1. amorphous InGaZnO4, O atom (bonded to 2 Ga and 1 Zn; 3.28 Å from the defect) at an O vacancy holding one H (charge +1; as H on metal; the missing O was bonded to 1 In, 1 Ga and 1 Zn; nearest metals Zn at 2.0 Å, Ga at 2.0 Å, In at 2.5 Å, Ga at 2.7 Å and Ga at 3.1 Å): HSE06 on r²SCAN geometries (remark: such values missed their lab check; a learned potential made the glass) quadrupole coupling C_Q of ¹⁷O 6.30 MHz